Simulation summary

When Sn4GeSi7 [Cm, monoclinic] (+2% uniaxial strain along [010]) is calculated with LDA, the near-Fermi-level density of states (DOS, window half-width ≈ 0.4 eV) is 0.099 states/eV per atom, the energy relative to the unstrained structure is 2.844 meV atom⁻¹ and the uniaxial normal stress (compression negative) is 2.022 GPa.
We ran revTPSS on TiSiGe [C2/m, monoclinic] (-1.2% biaxial strain in the (001) plane) and found that its near-Fermi-level density of states (DOS, window half-width ≈ 0.4 eV) is 0.300 states/eV per atom.
We ran PBE on Hf2Ti3Mo3N8 [Pm, monoclinic] (+1.5% uniaxial strain along [001]) and found that its near-Fermi-level density of states (DOS, window half-width ≈ 0.4 eV) is 0.363 states/eV per atom, its energy relative to the unstrained structure is 2.042 meV atom⁻¹ and its uniaxial normal stress (compression negative) is 4.068 GPa.
When In2Ga3AsN6 [P3m1, trigonal] is calculated with RPBE, the near-Fermi-level density of states (DOS, window half-width ≈ 0.4 eV) is 0.070 states/eV per atom.
We ran PBEsol on Ti3CN2 [C2/m, monoclinic] (C2/m order) and found that its near-Fermi-level density of states (DOS, window half-width ≈ 0.4 eV) is 0.336 states/eV per atom and its energy relative to the C2/c ordering is 1.644 meV atom⁻¹.
We ran WC on NaWOH3 [P-1] and found that its near-Fermi-level density of states (DOS, window half-width ≈ 0.4 eV) is 0.240 states/eV per atom.
When Mn2PtNiSb2 [P-62m] is calculated with PBEsol, the near-Fermi-level density of states (DOS, window half-width ≈ 0.4 eV) is 0.631 states/eV per atom, the spin polarization P close to the Fermi level is -22.73 % and the highest spin magnetic moment among all atomic sites is 3.582 μ_B.
When TiVCo2Si2 [Pmn21, orthorhombic] (+1.5% biaxial strain in the (001) plane) is calculated with PBEsol, the near-Fermi-level density of states (DOS, window half-width ≈ 0.4 eV) is 0.835 states/eV per atom.
When Si5GeSb8 [Pm] is calculated with r2SCAN, the near-Fermi-level density of states (DOS, window half-width ≈ 0.4 eV) is 0.298 states/eV per atom.
When SnGa4Te7 [P-3m1] (on the lattice of GeGa4Te7) is calculated with LDA, the near-Fermi-level density of states (DOS, window half-width ≈ 0.4 eV) is 0.434 states/eV per atom.
When Co5Rh [Pmm2, orthorhombic] is calculated with LDA, the near-Fermi-level density of states (DOS, window half-width ≈ 0.4 eV) is 1.212 states/eV per atom, the spin polarization P close to the Fermi level is -27.16 % and the highest spin magnetic moment among all atomic sites is 1.790 μ_B.
We ran rev-vdW-DF2 on ordered Ti1.5Hf1.5AlC2 [P-3m1, trigonal] (on the lattice of Ti3Nb3Al2C4) and found that its near-Fermi-level density of states (DOS, window half-width ≈ 0.4 eV) is 0.280 states/eV per atom.
When AgCu6In5 [P3m1, trigonal] (at 8 GPa) is calculated with r2SCAN, the near-Fermi-level density of states (DOS, window half-width ≈ 0.4 eV) is 0.319 states/eV per atom.
We ran PBEsol on CaMg14Zr [P-6m2, hexagonal] and found that its near-Fermi-level density of states (DOS, window half-width ≈ 0.4 eV) is 0.582 states/eV per atom.
When BiAsPI [P3m1, trigonal] (at 2 GPa) is calculated with PBEsol+D3, the near-Fermi-level density of states (DOS, window half-width ≈ 0.4 eV) is 0.357 states/eV per atom.
We ran r2SCAN on WReS2Se2 [Pm, monoclinic] and found that its near-Fermi-level density of states (DOS, window half-width ≈ 0.4 eV) is 0.377 states/eV per atom.
When NbW3S2Se6 [Pm, monoclinic] is calculated with r²SCAN+rVV10, the near-Fermi-level density of states (DOS, window half-width ≈ 0.4 eV) is 0.241 states/eV per atom.
When Hf3Ta2Nb2N7 [R3m, rhombohedral] is calculated with LDA, the near-Fermi-level density of states (DOS, window half-width ≈ 0.4 eV) is 0.372 states/eV per atom.
When CoNi3Si8 [Pm-3m, cubic] (+1.6% biaxial strain in the (110) plane, other dimensions held) is calculated with MS2, the near-Fermi-level density of states (DOS, window half-width ≈ 0.4 eV) is 0.168 states/eV per atom.
When yavapaiite-type BaMoP2O8 (+2% uniaxial strain along [001], other dimensions held) is calculated with PBEsol (remark: doubtful), the near-Fermi-level density of states (DOS, window half-width ≈ 0.4 eV) is 0.245 states/eV per atom and the spin polarization P close to the Fermi level is 99.37 %.
We ran r2SCAN on ordered Hf0.25Zr0.25Ti0.5W2 [P3m1, trigonal] (-1.2% biaxial strain in the (0001) plane) and found that its near-Fermi-level density of states (DOS, window half-width ≈ 0.4 eV) is 0.518 states/eV per atom, its energy relative to the unstrained structure is 6.286 meV atom⁻¹ and its mean in-plane stress (negative in compression) is -4.845 GPa.
We ran LDA on Ag3In [Cm, monoclinic] and found that its near-Fermi-level density of states (DOS, window half-width ≈ 0.4 eV) is 0.288 states/eV per atom.
We ran PBE on VWO5 [Pmm2, orthorhombic] (+1.5% biaxial strain in the (001) plane) and found that its near-Fermi-level density of states (DOS, window half-width ≈ 0.4 eV) is 0.255 states/eV per atom, its spin polarization P close to the Fermi level is 24.25 %, its highest spin magnetic moment among all atomic sites is 0.589 μ_B, its energy relative to the unstrained structure is 7.662 meV atom⁻¹ and its mean in-plane stress (negative in compression) is 6.452 GPa.
When ReMoO6 [P4/nmm, tetragonal] is calculated with PBEsol (remark: doubtful), the near-Fermi-level density of states (DOS, window half-width ≈ 0.4 eV) is 0.153 states/eV per atom.